Simulation summary

Ca on Al's site next to a vacancy of N in wurtzite AlN (P63mc) (charge -1, spin 1/2, about C1 symmetry, nucleus: N with 4 Al at 1.91 to 1.92 Å and 1 Ca at 2.95 Å, 1.92 Å from the atom with the most spin) was studied in DD-PBE0 on HSE06 geometries, where its a_iso(¹⁴N) equals 24.4 MHz, its ¹⁴N anisotropic hyperfine constant b (A∥ = a + 2b) equals 2.07 MHz, its C_Q(¹⁴N) equals 0.14 MHz and its spin density integrated over the atom's Voronoi cell equals 0.049 electrons.